First-principles data

With PBEsol, we obtain for polar orthorhombic (Pca21) HfO2 with Y on 6.25% of the cation sites and compensating vacancies on 1.56% of the O sites ((111) film at 0% biaxial strain, one quasi-random Hf30Y2O63 cell, uniform polarization reversal with oxygen crossing the cation planes, through Pbcm) (remark: not checked against measurements) a polarization reversal barrier of 165.1 meV per formula unit, a relative energy of the reversed state (initial state = 0, dopants not redistributed) of 2.9 meV per formula unit and a spontaneous polarization Ps (half the switched charge along c) of 67.1 μC cm⁻². With r2SCAN+rVV10, we obtain for ZnO (wurtzite), Na content 8.33% and In content 8.33% of cation sites (stress-free, single Zn40Na4In4O48 special quasirandom structure, collective polarization reversal through the hexagonal-BN-like intermediate) (remark: not checked against measurements) a polarization reversal barrier of 59.4 meV per formula unit, a relative energy of the reversed state (initial state = 0, dopants not redistributed) of 6.4 meV per formula unit and a spontaneous polarization Ps (half the switched charge along c) of 77.5 μC cm⁻². Calculations on AlN (wurtzite), Ca content 4.17% and Sn content 4.17% of cation sites (stress-free, single Al44Ca2Sn2N48 special quasirandom structure, collective polarization reversal through the hexagonal-BN-like intermediate) with PBEsol (remark: not checked against measurements) yield a polarization reversal barrier of 201.6 meV per formula unit, a relative energy of the reversed state (initial state = 0, dopants not redistributed) of 3.8 meV per formula unit and a spontaneous polarization Ps (half the switched charge along c) of 129.9 μC cm⁻². With r2SCAN+rVV10, we obtain for the polar Pca2₁ phase of HfO2 with 6.25 cat.% La and 6.25 cat.% P (zero pressure, single Hf28La2P2O64 SQS realization, uniform (no nucleation or domain walls) switching through the tetragonal phase) (remark: not checked against measurements; the polar phase is strongly distorted; the tetragonal structure is no minimum here, so the path may pass by others) a polarization reversal barrier of 50.0 meV per formula unit, a relative energy of the reversed state (initial state = 0, dopants not redistributed) of -27.4 meV per formula unit and a spontaneous polarization Ps (half the switched charge along c) of 36.0 μC cm⁻². Calculations on the polar Pca2₁ phase of Hf0.5Zr0.5O2 with 6.25 cat.% Sr and compensating vacancies on 3.12% of O sites ((001) film with εxx = εyy = 0% in the film plane, one Hf15Zr15Sr2O62 SQS supercell, homogeneous reversal via space group Pbcm, O atoms traversing the cation planes) with r2SCAN+rVV10 (remark: not checked against measurements) yield a polarization reversal barrier of 133.1 meV per formula unit, a relative energy of the reversed state (initial state = 0, dopants not redistributed) of 0.7 meV per formula unit and a spontaneous polarization Ps (half the switched charge along c) of 62.3 μC cm⁻². Calculations on polar orthorhombic (Pca21) Hf0.5Zr0.5O2 with N on 3.12% of the anion sites and compensating vacancies on 1.56% of the O sites ((001) film at 0% biaxial strain, one quasi-random Hf16Zr16O61N2 cell, uniform polarization reversal through the tetragonal structure) with HSE06 on r2SCAN+rVV10 geometries (remark: not checked against measurements; the tetragonal structure is distorted) yield a polarization reversal barrier of 50.9 meV per formula unit. With LDA, we obtain for the polar Pca2₁ phase of Hf0.5Zr0.5O2 with 3.12 cat.% Sr and compensating vacancies on 1.56% of O sites ((001) thin film, -2% epitaxial strain, one Zr16Hf15SrO63 SQS supercell, lowest unconstrained path found for ferroelectric switching of 32 f.u.) (remark: not checked against measurements) a polarization reversal barrier of 30.1 meV per formula unit. Calculations on the polar Pca2₁ phase of ZrO2 with 3.12 cat.% Sr and 3.12 cat.% W (zero pressure, single Zr30SrWO64 SQS realization, uniform (no nucleation or domain walls) switching through the tetragonal phase) with r2SCAN+rVV10 (remark: not checked against measurements) yield a polarization reversal barrier of 33.0 meV per formula unit, a relative energy of the reversed state (initial state = 0, dopants not redistributed) of -6.8 meV per formula unit and a spontaneous polarization Ps (half the switched charge along c) of 52.4 μC cm⁻². Calculations on polar orthorhombic (Pca21) Hf0.5Zr0.5O2 with Y on 12.5% of the cation sites and F on 6.25% of the anion sites (stress-free, one quasi-random Hf14Zr14Y4O60F4 cell, uniform polarization reversal with the polar and spacer layers swapping roles) with r2SCAN+rVV10 (remark: not checked against measurements) yield a polarization reversal barrier of 75.8 meV per formula unit, a relative energy of the reversed state (initial state = 0, dopants not redistributed) of 61.3 meV per formula unit and a spontaneous polarization Ps (half the switched charge along c) of 47.6 μC cm⁻². Calculations on the polar Pca2₁ phase of HfO2 with 3.12 cat.% Sr and compensating vacancies on 1.56% of O sites ((001) thin film, +2% epitaxial strain, one Hf31SrO63 SQS supercell, lowest unconstrained path found for ferroelectric switching of 32 f.u.) with HSE06 on r2SCAN+rVV10 geometries (remark: not checked against measurements; the path passes a structure below both polar states; its saddle is one of uniform reversal) yield a polarization reversal barrier of 13.4 meV per formula unit. Calculations on orthorhombic Pca2₁ ZrO2 (film orientation (101), biaxial strain 0%, switching mode uniform, path via tetragonal) with LDA (remark: not checked against measurements) yield a polarization reversal barrier of 40.2 meV per formula unit and a spontaneous polarization Ps (half the switched charge along c) of 56.4 μC cm⁻². Calculations on HfO2:Sn (Pca2₁, Sn on 6.25% of cation sites) ((111) epitaxial film, biaxial strain of +2%, alloy modelled by one Hf30Sn2O64 SQS, spatially uniform switching where the spacer layers turn polar and the polar layers turn into spacers) with LDA (remark: not checked against measurements) yield a polarization reversal barrier of 80.3 meV per formula unit, a relative energy of the reversed state (initial state = 0, dopants not redistributed) of 0.0 meV per formula unit and a spontaneous polarization Ps (half the switched charge along c) of 49.7 μC cm⁻². With PBEsol, we obtain for wurtzite ZnO containing 8.33 at.% calcium relative to total cations ((0001) thin film, +2% epitaxial strain, one Zn44Ca4O48 SQS supercell, lowest unconstrained path found for ferroelectric switching of 48 f.u.) (remark: not checked against measurements) a polarization reversal barrier of 42.6 meV per formula unit. With HSE06 on r2SCAN+rVV10 geometries, we obtain for polar orthorhombic (Pca21) Hf0.5Zr0.5O2 with Sn on 6.25% of the cation sites ((111) film at -2% biaxial strain, one quasi-random Hf15Zr15Sn2O64 cell, uniform polarization reversal with the polar and spacer layers swapping roles) (remark: not checked against measurements) a polarization reversal barrier of 37.6 meV per formula unit. Calculations on polar orthorhombic (Pca21) Hf0.5Zr0.5O2 with Ce on 12.5% of the cation sites ((001) film at 0% biaxial strain, one quasi-random Hf14Zr14Ce4O64 cell, lowest unconstrained path found for polarization reversal in 32 formula units) with r²SCAN (remark: not checked against measurements) yield a polarization reversal barrier of 37.0 meV per formula unit. With LDA, we obtain for AlN (wurtzite), Zn content 8.33% and Hf content 8.33% of cation sites ((0001) film, -3% biaxial strain, Al40Zn4Hf4N48 SQS cell, homogeneous polarization switching via the h-BN-like structure) (remark: not checked against measurements) a polarization reversal barrier of 572.2 meV per formula unit, a relative energy of the reversed state (initial state = 0, dopants not redistributed) of 5.1 meV per formula unit and a spontaneous polarization Ps (half the switched charge along c) of 143.9 μC cm⁻².